Formula  System  Method  Remark  Result
arsenic-substituted Al0.75Sc0.25N in the wurtzite structure at an anion-site concentration of 2.08%  zero pressure, single Al36Sc12N47As SQS realization, uniform (no nucleation or domain walls) switching through the layered hexagonal structure  r²SCAN+rVV10  -  transition-state volume per cation 21.67 Å³; ratio of lattice constants c/a at the transition state 1.272; calculated VBM–CBM gap (at the transition state) 1.78 eV
Be-doped polar orthorhombic ZrO2 (Pca2₁) with Be on 3.12% of cation sites and charge-compensating vacancies on 1.56% of O sites  biaxially strained (0%) (001) film, single Zr31BeO63 SQS, coherent polarization reversal, O-crossing path through Pbcm (cation planes traversed)  r²SCAN+rVV10  -  transition-state volume per cation 32.93 Å³; calculated VBM–CBM gap (at the transition state) 3.47 eV
Cr-doped polar orthorhombic HfO2 (Pca2₁) with Cr on 12.5% of cation sites and charge-compensating vacancies on 3.12% of O sites  stress-free, one SQS (Hf28Cr4O62), homogeneous switching, polar layers become spacers and spacers become polar  r²SCAN+rVV10  another path to the same state is lower  transition-state volume per cation 34.76 Å³; calculated VBM–CBM gap (at the transition state) 1.42 eV
antipolar orthorhombic (Pbca) Hf0.75Zr0.25O2 with Si on 6.25% of the cation sites  stress-free, one quasi-random Hf23Zr7Si2O64 cell  r²SCAN+rVV10  -  volume/cation 32.67 Å³
tetragonal (P42/nmc) ZrO2:Y,Cl with Y at a cation-site fraction of 6.25% and Cl at an anion-site fraction of 3.12%  cell and ions relaxed to zero stress, single Zr30Y2O62Cl2 SQS cell  r²SCAN+rVV10  -  volume/cation 34.90 Å³
Gd-doped polar orthorhombic Hf0.5Zr0.5O2 (Pca2₁) with Gd on 12.5% of cation sites and charge-compensating vacancies on 3.12% of O sites  +2% biaxially strained (001) film, disorder represented by a single Hf14Zr14Gd4O62 SQS, concerted polarization flip, polar and spacer layers exchanging roles  r²SCAN+rVV10  4f levels left out  transition-state volume per cation 35.34 Å³; calculated VBM–CBM gap (at the transition state) 4.26 eV